DFT results

Formula, Case, Theory, Remark, Transition level above valence band of amorphous Si3N4 (0/-1) [eV]
an O vacancy near the interface of SiO2 on Si3N4, "0.2 Å into the amorphous Si3N4 from interface 1, at a site bonded to 2 Si", HISS, one site in one model; the carrier is trapped on other atoms nearby; the same calculation in HSE06 missed its lab check, 3.98